First-principles data

Within r2SCAN meta-GGA, a neutral missing Sr atom (VSr) in SrAg2InGa in Imm2 (25 atoms/cell) is found to have a DOS within ~0.4 eV of EF of 0.413 states/eV per atom.

MoVSe4 in Pmma was studied in DFT-LDA, where its DOS within ~0.4 eV of EF equals 0.630 states/eV per atom and its maximum spin magnetic moment on a single atom equals 0.000 μ_B.

Within r2SCAN meta-GGA, a Ga-for-Al substitution (Ga_Al) in V7Al in R-3m (substituted fraction x = 1/4) is found to have a DOS within ~0.4 eV of EF of 1.240 states/eV per atom.

Within GGA-PBEsol, Mg2Zr3Pd3 in P6_3/mcm is found to have a DOS within ~0.4 eV of EF of 0.811 states/eV per atom.

Within optB88-vdW, ordered W3Se1.5S0.5 in Amm2 is found to have a DOS within ~0.4 eV of EF of 0.802 states/eV per atom.

Within r2SCAN meta-GGA, a Si-for-Ga substitution (SiGa) (8-fold site) in Sr2Pt4PdGa3 in P-4m2 (substituted fraction x = 1/12) is found to have a DOS within ~0.4 eV of EF of 0.408 states/eV per atom.

Within GGA-PBEsol, a Se-for-Sn substitution (SeSn) in Cu2SnTe3 in Cm (substituted fraction x = 1/5) is found to have a DOS within ~0.4 eV of EF of 0.346 states/eV per atom.

Within r2SCAN meta-GGA, a neutral Sc-on-Te antisite (ScTe) in Sc2SbTe in R3m (28 atoms/cell) is found to have a DOS within ~0.4 eV of EF of 0.758 states/eV per atom.

Within r2SCAN meta-GGA, double perovskite Ba2EuSbO6 is found to have a DOS within ~0.4 eV of EF of 0.438 states/eV per atom, a spin polarization around the Fermi energy of 99.98 % and a maximum spin magnetic moment on a single atom of 6.065 μ_B.

Within r2SCAN meta-GGA, Hf2ZrTi3N6 in Cm is found to have a DOS within ~0.4 eV of EF of 0.371 states/eV per atom.

Within vdW-DF-cx, a neutral missing Ge atom (VGe) in Fe6BGe2 in P-62m (27 atoms/cell) is found to have a DOS within ~0.4 eV of EF of 0.761 states/eV per atom, a spin polarization around the Fermi energy of -31.58 %, a cell spin magnetic moment of 37.15 μ_B and a maximum spin magnetic moment on a single atom of 2.322 μ_B.

Within HSE06 hybrid DFT, low-temperature orthorhombic lanthanum copper oxide is found to have a DOS within ~0.4 eV of EF of 0.107 states/eV per atom.

A neutral Te-on-Sb antisite (TeSb) (site 1 of 2) in Ba8Sb5Te in I-4 (28 atoms/cell) was studied in r2SCAN meta-GGA (remark: doubtful: the average over energy may be far from the value at the Fermi level itself, and can even change the other way), where its DOS within ~0.4 eV of EF equals 0.608 states/eV per atom.

Within r2SCAN meta-GGA, a Si-for-Al substitution (SiAl) (11-fold site) in CrPt2Al4 in C2/m (substituted fraction x = 1/24) is found to have a DOS within ~0.4 eV of EF of 0.171 states/eV per atom, a spin polarization around the Fermi energy of -1.22 % and a maximum spin magnetic moment on a single atom of 3.290 μ_B.

Within GGA-PBEsol, a Ga-for-Si substitution (GaSi) (site 2 of 2) in Co6Hf2ZrSi6 in Fmmm (substituted fraction x = 1/18) is found to have a DOS within ~0.4 eV of EF of 0.565 states/eV per atom.

A Ga-for-Al substitution (GaAl) in Cu3AlTe4 in P-43m (substituted fraction x = 1/4) was studied in GGA-PBEsol, where its DOS within ~0.4 eV of EF equals 0.423 states/eV per atom.

Within HSE06 hybrid DFT, a neutral missing C atom (VC) (site 1 of 3) in Zr7C3N4 in Cm (42 atoms/cell) is found to have a DOS within ~0.4 eV of EF of 0.223 states/eV per atom.

A Li-for-Al substitution (LiAl) in Ta3AlC2 MAX phase (substituted fraction x = 1/8) was studied in r2SCAN meta-GGA, where its DOS within ~0.4 eV of EF equals 0.266 states/eV per atom.

A Zn-for-Mg substitution (ZnMg) (13-fold site) in Mg6RhAg in C2/m (substituted fraction x = 1/24) was studied in HSE06 hybrid DFT, where its DOS within ~0.4 eV of EF equals 0.281 states/eV per atom.

Pd13Ag3 in Amm2 was studied in AM05, where its DOS within ~0.4 eV of EF equals 1.453 states/eV per atom.

Within HISS, V5SeS3 in Cm is found to have a DOS within ~0.4 eV of EF of 0.370 states/eV per atom.

Within r2SCAN meta-GGA, a W-for-Ti substitution (WTi) (site 3 of 3) in Ti5Pd in Cmmm (W doping level: 10%) is found to have a DOS within ~0.4 eV of EF of 1.098 states/eV per atom.

Within HSE12, ZrMn4In in F-43m is found to have a DOS within ~0.4 eV of EF of 0.323 states/eV per atom, a spin polarization around the Fermi energy of -22.02 % and a maximum spin magnetic moment on a single atom of 4.140 μ_B.

Within r²SCAN+rVV10, a Co-for-Ni substitution (CoNi) (next to 12 Ni) in CrNi7 in Fm-3m (substituted fraction x = 1/28) is found to have a DOS within ~0.4 eV of EF of 1.167 states/eV per atom, a spin polarization around the Fermi energy of -24.88 %, a cell spin magnetic moment of 29.1 μ_B and a maximum spin magnetic moment on a single atom of 2.688 μ_B.

Within HSE12, a Co-for-Cr substitution (CoCr) in chromium(III) nitride (CrN) in I4/m (substituted fraction x = 1/12) (remark: doubtful: the cells may differ in a second way, such as a distortion that only some of them made, so their differences needn't come from the stated change) is found to have a DOS within ~0.4 eV of EF of 0.197 states/eV per atom.

Within WC, a Ga-for-Au substitution (GaAu) (site 1 of 4) in Mg2Au9Zn in P4/mmm (substituted fraction x = 1/18) (remark: doubtful) is found to have a DOS within ~0.4 eV of EF of 0.297 states/eV per atom.

Within r2SCAN meta-GGA, W3Si5C8 in Cm is found to have a DOS within ~0.4 eV of EF of 0.197 states/eV per atom.

Within GGA-PBEsol, a Ru-for-Ir substitution (RuIr) (8-fold site) in Ir2PtNiAl4 in P4mm (substituted fraction x = 1/8) is found to have a DOS within ~0.4 eV of EF of 0.303 states/eV per atom.

Within DFT-LDA, a Sb-for-Nb substitution (SbNb) in Ta4NbCN4 in P3m1 (substituted fraction x = 1/4) is found to have a DOS within ~0.4 eV of EF of 0.321 states/eV per atom.

Fe substituting for Ga in Nb2GaC MAX phase in P63/mmc (25% Fe) was studied in WC, where its DOS within ~0.4 eV of EF equals 0.453 states/eV per atom, its spin polarization around the Fermi energy equals -3.83 %, its cell spin magnetic moment equals 1.258 μ_B and its maximum spin magnetic moment on a single atom equals 1.581 μ_B.

SnGeSi5C3 in Cm was studied in r2SCAN meta-GGA, where its DOS within ~0.4 eV of EF equals 0.068 states/eV per atom.

A Ni-for-Si substitution (NiSi) in Fe2Al3Si in Fd-3m (substituted fraction x = 1/4) was studied in r2SCAN meta-GGA, where its DOS within ~0.4 eV of EF equals 0.615 states/eV per atom.